When PtNi2Ag3O6 [C2/m] is calculated with PBEsol+DMFT, the largest long-lived d-shell local moment in the paramagnetic state is 1.730 μ_B, the largest unscreened (instantaneous) d-shell local moment is 1.823 μ_B and the mass enhancement factor is 2.142.